Simulation summary

We ran HSE06 on Rb2NaInF6 in No. 87 ((110) in-plane biaxial strain of +3.6%) and found that its calculated lowest direct bandgap is 7.569 eV.
When Sc4Ag4Al3Ga in No. 44 is calculated with HSE06, the ΔEf is -0.4 eV per atom.
We ran SevenNet-0 (machine-learned potential) on LaLi2InO4 in No. 164 (remark: without LO-TO splitting) and found that its highest optical phonon frequency at Γ is 811 cm⁻¹.
We ran GGA-PBEsol on V3MoW in Cmcm and found that its electronic density of states near the Fermi level (within about 0.4 eV) is 1.038 states/eV per atom, its highest Γ-point phonon frequency of the simulation cell is 299.0 cm⁻¹ and its formation energy referenced to the I4/mmm phases of V3W2 and V3Mo2 is 2.634 meV per atom.
We ran GGA-PBEsol on MnAgAu2S4 in No. 121 and found that its density is 6.996 g/cm3, its ⟨dNN⟩ is 2.254 angstrom, its lattice constant a is 5.585 angstrom, its c lattice constant is 10.43 angstrom, its average distance d_avg from Ag to the 4 nearest atoms is 2.495 angstrom and its average distance d_avg from Au to the 4 nearest atoms is 2.431 angstrom.
We ran AM05 on Sc3Sb in No. 223 and found that its cell volume per atom is 22 Å³ per atom.
We ran GGA-PBEsol on ordered Ge0.125Si0.875 in No. 121 and found that its cell volume per atom is 20 Å³ per atom.
We ran r²SCAN on MoZn4 in No. 229 (remark: without LO-TO splitting) and found that its highest optical phonon frequency at Γ is 281 cm⁻¹.